La-Ni-Ga compound La2NiGa in P2_1/m, monoclinic | DFT-r2SCAN | n(Ga 4s) per atom summed over filled states 1.2 | mean energy of the filled gallium 4s states measured from the Fermi level -6.35 eV | n(Ga 4p) per atom summed over filled states 2.3 | mean energy of the filled gallium 4p states measured from the Fermi level -1.76 eV
Y2Rh2Zn in C2/c | DFT-r2SCAN | n(Y 4d) per atom summed over filled states 2.0 | mean energy of the filled yttrium 4d states measured from the Fermi level -2.36 eV | n(Rh 4d) per atom summed over filled states 8.5 | mean energy of the filled rhodium 4d states measured from the Fermi level -2.40 eV | n(Zn 3d) per atom summed over filled states 9.9 | mean energy of the filled zinc 3d states measured from the Fermi level -7.16 eV
KHg(CN)2Cl·H2O in Pnma, orthorhombic | r²SCAN+rVV10 | n(K 3p) per atom summed over filled states 6.0 | K 3p-band center vs. VBM (occupied states) -11.68 eV | n(Hg 5d) per atom summed over filled states 9.8 | Hg 5d-band center vs. VBM (occupied states) -6.07 eV | n(C 2p) per atom summed over filled states 2.6 | C 2p-band center vs. VBM (occupied states) -3.86 eV
barium neptunium nitride (Ba4NpN5) in I4, tetragonal | DFT-r2SCAN | n(N 2p) per atom summed over filled states 4.2 | N 2p-band center vs. VBM (occupied states) -1.87 eV